DFT results

compound; functional; result
In dopant occupying Si site 1 in plane 1 of an amorphous Ti0.50Si0.50 contact to Si (2 Ti and 3 Si nearest neighbors, sample 15); a tunnelling model on r2SCAN (VASP, relaxed, spin orbit: False); log₁₀(ρc in Ω·cm²) -8.88
reaction in which B(OH) inserts into the bond between H3C and SnH3; CCSD(T) at the basis limit; "insertion barrier relative to separated reactants 95.62 kJ/mol; ΔEr -230.66 kJ/mol; singlet–triplet separation of the inserting reagent 299.75 kJ/mol"
monolayer Rh/Ir(111) surface with oxygen adsorbed from 3 L of O2 at 400 K; kinetic Monte Carlo on PET-MAD (a learned potential); coverage of adsorbed oxygen 0.51 ML
a Σ9(114) grain boundary in Mo with S in hole 1 and S in hole 2; PET-MAD (a learned potential); "E_seg per defect -2.29 eV; GB excess volume 1.06 Å"
O2 on a one-atom-thick Cu overlayer on Zn(0001) with 3/8 ML of O adatoms at sites away from the pair; PET-MAD (a learned potential); "O2 dissociation activation energy Ea 0.00 eV; O2 dissociative adsorption energy E_ads -4.54 eV"
O adsorbed on the Mg/Cd/Mg(0001) sandwich structure; PET-MAD (a learned potential); "O chemisorption energy at 1/4 ML -5.40 eV; incremental adsorption energy of O from 1/4 to 1/2 ML coverage -5.64 eV; O adsorption energy (θ = 1/2 → 1 ML) -5.88 eV; perpendicular O vibrational frequency at 1/4 ML 148 1/cm"
Cu Σ11(113) GB + V_Cu (tight site, 2× cell); PET-MAD (a learned potential); "E_seg per defect -0.00536 eV; specific grain-boundary energy 1.24 J/m²; GB excess volume 0.535 Å"
Σ3(111) GB in Rh with Cl and F co-segregated to the large- and small-volume substitutional sites, respectively, in a 3-fold supercell; PET-MAD (a learned potential); "E_seg per defect -0.667 eV; specific grain-boundary energy -1.11 J/m²; GB excess volume 1.72 Å"
(20-23) grain boundary in Ru with S in hole 1 and C in hole 3 and S for its roomy atom and its tight atom taken out; PET-MAD (a learned potential); "E_seg per defect -1.09 eV; specific grain-boundary energy 0.402 J/m²; GB excess volume 1.42 Å"
O hopping along O-Si⁴⁺-O in amorphous SiO2 with an oxygen vacancy (around 3: Si-O-Si 115° and 144°); PET-MAD (a learned potential); "formation energy (reference: atom in c-Si) 4.29 eV; migration barrier 1.50 eV"
Σ5(310) GB in Cu with interstitial C at site 3; r²SCAN; "E_seg per defect -0.876 eV; specific grain-boundary energy 0.274 J/m²; GB excess volume 0.516 Å; area-specific resistance 0.6888 fΩ m²"
Σ3(111) GB in Ir with P segregated to the large-volume substitutional site in a 3-fold supercell; PET-MAD (a learned potential, grain ang: 19, relaxed ang: 12); "E_seg per defect 0.0915 eV; specific grain-boundary energy 0.15 J/m²; GB excess volume 0.680 Å"
a (11-23) grain boundary in Ru, second form, with its roomy atom taken out and its tight atom taken out; r2SCAN (CP2K, on a learned potential's structure); area-specific resistance 0.7588 fΩ m²
wide model 9 of the a-Ti0.50Si0.50/Si interface with As_Si in plane 4 (site 1, 4 Si in the first shell); PET-MAD (a learned potential, unrelaxed); energy of segregation from the bulk 0.00209 eV
O diffusion via Sn (replacing Si⁰) → Si²⁺ → CH2 (replacing O) in Si(111)/SiO2 interface model C (entry 45, d(Si–Si) = 2.42 Å, ∠Si–O–Si = 139°); PET-MAD (a learned potential); "hop reaction energy (EFS − EIS) 1.45 eV; migration barrier 3.68 eV"
O/Zr(0001) after exposure to 1000 L of O2 at 300 K; PET-MAD (a learned potential); "adsorption energy of the last-adsorbed oxygen atoms -6.46 eV; E_ads,avg(O) -6.82 eV"
Se impurity occupying Si site 3 in layer 2 of an amorphous Ti0.50(Si,Ge)0.50 contact to Si0.5Ge0.5 (2 Ge and 2 Si neighbors, wide sample 6); r2SCAN (VASP, relaxed); "energy of segregation from the bulk -1.05 eV; change in electron barrier height (ΔΦB,n) -0.285 eV; dopant-induced volume change 7.11 Å3"
Ge hopping along Si⁰-Ge(for Si¹⁺)-O at a Si(110)/SiO2 interface, model D (entry 16: Si-Si 2.34 Å, Si-O-Si 128°); PET-MAD (a learned potential); "formation energy (reference: atom in c-Si) 3.55 eV; hop reaction energy (EFS − EIS) -1.28 eV"
(10-12) grain boundary in ruthenium with oxygen occupying interstice 1 and replacing the host atom at the spacious site; LDA (CP2K, on a learned potential's structure, mesh ang: 30, transmission mesh ang: 130); area-specific resistance 0.6907 fΩ m²
C hopping along S(for O)-Si⁴⁺-O at a Si(110)/SiO2 interface, model A (around 7: Si-O-Si 128° and 145°) at -0.1% strain; PET-MAD (a learned potential); "formation energy (reference: atom in c-Si) 3.36 eV; hop reaction energy (EFS − EIS) 1.71 eV"
Sb substituting for Si on the film side of the a-Ti0.50(Si,Ge)0.50/Si0.5Ge0.5 contact (site 9, coordinated to 3 Ti, 3 Ge and 1 Si, sample 7); PET-MAD (a learned potential, unrelaxed); energy of segregation from the bulk -0.17 eV
Sn substituting for Si in plane 3 (site 1, 4 Si neighbors) at the a-Ni0.50Si0.50/Si interface, sample 3; a tunnelling model on HSE06 (VASP, unrelaxed); log₁₀(ρc in Ω·cm²) -8.39
P diffusion via the O–Ge–O path in a-SiO2 with Ge on the Si⁴⁺ site (model D, around site 1, ∠Si–O–Si = 112° and 124°); PET-MAD (a learned potential); "formation energy (reference: atom in c-Si) 2.71 eV; migration barrier 0.158 eV"
C-doped Ir Σ3(111) GB (substitution at the open site); r²SCAN; "E_seg per defect -0.936 eV; specific grain-boundary energy -2.16 J/m²; GB excess volume 0.836 Å; area-specific resistance 1.040 fΩ m²"